Computed values

## Ru(0001) slab with an ordered (2×2) overlayer of O adatoms in threefold hcp positions (¼ monolayer), surface Ru atom (bonded to 9 Ru, and to O of the adsorbate; 1.1 Å below the adsorbate-free surface's top heavy atom; one of 2 alike) beside adsorbed atomic O, coverage 0.99 per nm²
r²SCAN ΔSCF on r²SCAN+rVV10 geometries results
remark: a bond of the surface opens
Ru 3d5/2 core-level binding energy relative to E$_{F}$ (calibrated against one experimental peak): 280.09 eV
Ru 3d5/2 relative binding energy (substrate line set to zero): 0.10 eV
Ru 3d5/2 core-level shift excluding final-state screening, relative to the same line of the substrate: 0.15 eV
ΔBE_final(Ru 3d5/2) vs. substrate peak: -0.05 eV